First-principles data

When BAs (F-43m) with S on 1.56% of the As sites (5.7×10²⁰ cm⁻³) (periodic array of neutral dopants, at the undoped r2SCAN lattice, site symmetry -43m) is calculated with r²SCAN (remark: not checked against measurements), the mean nearest-neighbor distance of S is 2.038 Å, the displacement of S from the lattice site is 0.00 Å and the mean nearest-neighbor distance of the replaced atom in the undoped host is 2.072 Å.